DFT-r2SCAN predicts that the yttrium thorium oxide Y2Th4O11 (Cm) has an E_form of -3.98 eV per atom. r²SCAN+rVV10 gives the rubidium silver bromide RbAg2Br3 (Cmc21) an E_form of -0.92 eV per atom.